Σ43 (335)[1-10] symmetric tilt grain boundary in CsCl-type IrAl by LAK + Landauer transport (remark: the same calculation in r2SCAN missed its lab check on pure metals' clean boundaries; may not be converged) => areal resistance 5.46 fΩ m², mean electron reflectance 60.7 %, area-normalised Landauer conductance, G/A 0.1111 ×10¹⁵ S/m²
CsCl-type RuAl(110) / C11b WSi2(110) junction, listed from the bottom up, matched at 11:8 surface cells, strained by up to 2.1%, each crystal's close-packed rows turned from the last one's by 13° by PBEsol + SOC + Landauer transport (remark: the same calculation in r2SCAN missed its lab check on sharp joins of pure metals; an idealized interface; sensitive to the cell, as the crystal has few channels) => areal resistance 9.87 fΩ m², avg. electron reflectance as seen from the bottom RuAl side 94.6 %, mean reflection probability, electrons incident from upper WSi2 44.7 %, area-normalised Landauer conductance, G/A 0.07057 ×10¹⁵ S/m²
the Mo2N (fcc metal with ordered N in half of its octahedral holes)(001) / bcc W(110) junction, listed from the bottom up, matched at 3:8 surface cells, strained by up to 2.7%, each crystal's close-packed rows turned from the last one's by 8° by PBEsol + SOC + Landauer transport (remark: the same calculation in r2SCAN missed its lab check on sharp joins of pure metals; an idealized interface; may not be converged) => areal resistance 2.47 fΩ m², avg. electron reflectance as seen from the bottom Mo2N side 66.8 %, mean electron reflection probability for incidence from the upper W 65.7 %, area-normalised Landauer conductance, G/A 0.2679 ×10¹⁵ S/m²
the (21-34) twin boundary in WC-type MoP by PBEsol + Landauer transport (remark: the same calculation in r2SCAN missed its lab check on pure metals' clean boundaries) => areal resistance 1.75 fΩ m², mean electron reflectance 56.1 %, area-normalised Landauer conductance, G/A 0.3204 ×10¹⁵ S/m²
symmetric tilt grain boundary (115)[1-10] of C11b-type WSi2 by PBEsol + SOC + Landauer transport (remark: the same calculation in r2SCAN missed its lab check on pure metals' clean boundaries; sensitive to the cell, as the crystal has few channels) => areal resistance 8.15 fΩ m², mean electron reflectance 57.1 %, area-normalised Landauer conductance, G/A 0.07006 ×10¹⁵ S/m²
the bcc W(110) / 28.2 O atoms per nm² / bcc W(110) junction, listed from the bottom up, close-packed rows parallel by r2SCAN + Landauer transport (remark: this method missed its lab check on sharp joins of pure metals; an idealized interface; a lower structure may exist) => areal resistance 112 fΩ m², mean electron reflectance 98.9 %, area-normalised Landauer conductance, G/A 0.008830 ×10¹⁵ S/m²
the fcc Cu(111) / Si-terminated fluorite CoSi2(111) junction, listed from the bottom up, matched at 9:4 surface cells, strained by up to 0.5%, close-packed rows parallel by PBEsol + Landauer transport (remark: the same calculation in r2SCAN missed its lab check on sharp joins of pure metals; an idealized interface) => areal resistance 1.65 fΩ m², R̄ (incident from bottom Cu) 66.8 %, mean reflection probability, electrons incident from upper CoSi2 55.2 %, area-normalised Landauer conductance, G/A 0.3691 ×10¹⁵ S/m²
the MnP-type PtSi(010) / 3 O atoms per nm² / MnP-type PtSi(010) junction, listed from the bottom up, close-packed rows parallel by LAK + Landauer transport (remark: the same calculation in r2SCAN missed its lab check on sharp joins of pure metals; an idealized interface; a lower structure may exist) => areal resistance 2.41 fΩ m², mean electron reflectance 50.6 %, area-normalised Landauer conductance, G/A 0.2102 ×10¹⁵ S/m²
Ir-Ir contact between fcc (111) faces with interfacial Cl at 3.5 at/nm², listed from the bottom up, close-packed rows parallel, the two leads twinned by PBEsol + Landauer transport (remark: the same calculation in r2SCAN missed its lab check on sharp joins of pure metals; an idealized interface) => areal resistance 0.603 fΩ m², mean electron reflectance 53.3 %, area-normalised Landauer conductance, G/A 0.8845 ×10¹⁵ S/m²
the fcc Rh(111) / 2 atomic planes of hcp Ru(0001) / fcc Rh(111) junction, listed from the bottom up, strained by up to 0.4%, close-packed rows parallel, the two leads aligned by r2SCAN + Landauer transport (remark: this method missed its lab check on sharp joins of pure metals; an idealized interface; it has moments that may be an artifact) => areal resistance 0.335 fΩ m², mean electron reflectance 42.6 %, area-normalised Landauer conductance, G/A 1.269 ×10¹⁵ S/m²
the Σ3 (55-1)/(117)[1-10] asymmetric tilt grain boundary in rock-salt HfN by r2SCAN + Landauer transport (remark: this method missed its lab check on pure metals' clean boundaries; may not be converged) => areal resistance 1.87 fΩ m², mean reflection coefficient for electrons arriving from the (55-1) grain 68.7 %, mean reflection coefficient for electrons arriving from the (117) grain 66.7 %, area-normalised Landauer conductance, G/A 0.3619 ×10¹⁵ S/m²
fcc Ir(111) / one sheet of 2H-MoS2 / fcc Ir(111) junction, listed from the bottom up, matched at 4:3:4 surface cells, strained by up to 0.7%, each crystal's close-packed rows turned from the last one's by 30° then 30°, the two leads aligned, taking the sheet's zigzag rows by r2SCAN + Landauer transport (remark: this method missed its lab check on sharp joins of pure metals; an idealized interface) => areal resistance 1.84 fΩ m², mean electron reflectance 77.5 %, area-normalised Landauer conductance, G/A 0.4202 ×10¹⁵ S/m²
W-terminated WC-type WC(0001) / fcc Rh(111) junction, listed from the bottom up, matched at 13:16 surface cells, strained by up to 1.2%, each crystal's close-packed rows turned from the last one's by 14° by LAK + Landauer transport (remark: the same calculation in r2SCAN missed its lab check on sharp joins of pure metals; an idealized interface; sensitive to the cell, as the crystal has few channels; a lower structure may exist) => areal resistance 7.21 fΩ m², avg. electron reflectance as seen from the bottom WC side 43.5 %, mean electron reflection probability for incidence from the upper Rh 95.7 %, area-normalised Landauer conductance, G/A 0.09657 ×10¹⁵ S/m²
Σ3 (44-5)/(-2-27) asymmetric tilt boundary about [1-10] in CsCl-type RhAl by r2SCAN + Landauer transport (remark: this method missed its lab check on pure metals' clean boundaries; may not be converged) => areal resistance 4.25 fΩ m², mean reflection coefficient for electrons arriving from the (44-5) grain 63.7 %, mean reflection coefficient for electrons arriving from the (-2-27) grain 65.8 %, area-normalised Landauer conductance, G/A 0.1525 ×10¹⁵ S/m²
N-terminated rock-salt TiN(111), 7 atomic planes thick, sandwiched between CsCl-type IrAl(110), listed from the bottom up, matched at 6:10:6 surface cells, strained by up to 1.3%, each crystal's close-packed rows turned from the last one's by 19° then 19° by PBEsol + Landauer transport (remark: the same calculation in r2SCAN missed its lab check on sharp joins of pure metals; an idealized interface) => areal resistance 7.69 fΩ m², mean electron reflectance 71.0 %, area-normalised Landauer conductance, G/A 0.09232 ×10¹⁵ S/m²
asymmetric 52.2° grain boundary (3 -4 0)/(2 -11 10) (Σ75) in CsCl-type OsAl by r2SCAN + Landauer transport (remark: this method missed its lab check on pure metals' clean boundaries) => areal resistance 1.32 fΩ m², mean electron reflectance 64.3 %, area-normalised Landauer conductance, G/A 0.4874 ×10¹⁵ S/m²
(31-44) twin boundary in hexagonal close-packed rhenium by PBEsol + Landauer transport (remark: the same calculation in r2SCAN missed its lab check) => areal resistance 1.22 fΩ m², mean electron reflectance 60.6 %, area-normalised Landauer conductance, G/A 0.4958 ×10¹⁵ S/m²
the Σ3 (55-1)/(117)[1-10] asymmetric tilt grain boundary in CsCl-type NiAl by r2SCAN + Landauer transport (remark: this method missed its lab check on pure metals' clean boundaries; a lower structure may exist) => areal resistance 0.708 fΩ m², mean reflection coefficient for electrons arriving from the (55-1) grain 43.3 %, mean reflection coefficient for electrons arriving from the (117) grain 40.2 %, area-normalised Landauer conductance, G/A 0.5896 ×10¹⁵ S/m²
Σ39 (111) twist grain boundary in fcc Cu by r2SCAN + Landauer transport (remark: this method missed its lab check) => areal resistance 0.115 fΩ m², mean electron reflectance 11.4 %, area-normalised Landauer conductance, G/A 0.9891 ×10¹⁵ S/m²
hcp Ru(0001) / Al3-terminated C15 Al2La(111) junction, listed from the bottom up, matched at 13:3 surface cells, strained by up to 1.1%, each crystal's close-packed rows turned from the last one's by 16° by LAK + Landauer transport (remark: the same calculation in r2SCAN missed its lab check on sharp joins of pure metals; an idealized interface) => areal resistance 3.10 fΩ m², R̄ (incident from bottom Ru) 86.8 %, mean reflection probability, electrons incident from upper Al2La 51.0 %, area-normalised Landauer conductance, G/A 0.2220 ×10¹⁵ S/m²
bcc-Mo(110)/F/bcc-Mo(110) with an interfacial F areal density of 12.5 nm⁻², listed from the bottom up, close-packed rows parallel by r2SCAN + Landauer transport (remark: this method missed its lab check on sharp joins of pure metals; an idealized interface; a lower structure may exist) => areal resistance 1.35 fΩ m², mean electron reflectance 60.9 %, area-normalised Landauer conductance, G/A 0.4525 ×10¹⁵ S/m²
Σ99 (7 7 10)[1-10] symmetric tilt grain boundary in bcc Ta by LAK + Landauer transport (remark: the same calculation in r2SCAN missed its lab check; may depend on the cell's size) => areal resistance 0.705 fΩ m², mean electron reflectance 53.5 %, area-normalised Landauer conductance, G/A 0.7594 ×10¹⁵ S/m²
junction of one Al-terminated and one Al2-terminated θ-CuAl2(110) electrode separated by a layer of O with an areal density of 14.7 atoms nm⁻², listed from the bottom up, close-packed rows parallel by PBEsol + Landauer transport (remark: the same calculation in r2SCAN missed its lab check on sharp joins of pure metals; an idealized interface; may not be converged; a lower structure may exist) => areal resistance 12.4 fΩ m², mean electron reflectance 92.0 %, area-normalised Landauer conductance, G/A 0.07394 ×10¹⁵ S/m²
the CsCl-type RuAl(110) / about 10 Å of melt-quenched W2C / CsCl-type RuAl(110) junction, the lowest in energy of 3 small samples, listed from the bottom up, close-packed rows parallel by r2SCAN + Landauer transport (remark: this method missed its lab check on sharp joins of pure metals; a learned potential made the glass; it has moments that may be an artifact) => areal resistance 3.63 fΩ m², mean electron reflectance 83.2 %, area-normalised Landauer conductance, G/A 0.2291 ×10¹⁵ S/m²